First-principles data

Formula, Space group, Functional, Elastic stiffness c44 [GPa], VRH Poisson's ratio
Au2Sn, I4/mmm, PET-OMAD-S (machine-learned potential), 19.35, 0.427